DFT results

Calculations on molecular O2 at an interstitial site in a-InGaZnO4 with a reduced density of 5.53 g/cm³ with HSE06 hybrid DFT (remark: a learned potential made the glass; not checked against measurements, and a related check on crystals missed) yield a standard deviation over sites beside voids of the transition level (0/-2) of 0.27 eV, a standard deviation over sites beside voids of the transition level (0/-1) of 0.40 eV and a standard deviation over sites beside voids of the transition level (-1/-2) of 0.26 eV.

Calculations on an interstitial O2 molecule in amorphous In-Ga-Zn oxide (In:Ga:Zn = 2:1:1) with r2SCAN meta-GGA (remark: a learned potential made the glass; not checked against measurements, and a related check on crystals missed) yield a standard deviation over sites beside voids of the transition level (0/-2) of 0.25 eV, a standard deviation over sites beside voids of the transition level (0/-1) of 0.31 eV and a standard deviation over sites beside voids of the transition level (-1/-2) of 0.39 eV.